First-principles data

O vacancy with added N near the amorphous HfO2/amorphous In2O3 interface, 0.0 Å from interface 1 on the amorphous HfO2 side by DFT-HSE06 (remark: one site in one model; the defect moves or rebonds away from this site; includes a wider rearrangement of the stack; this method missed its lab check) → transition level above valence band of amorphous In2O3 (+4/+3) 1.73 eV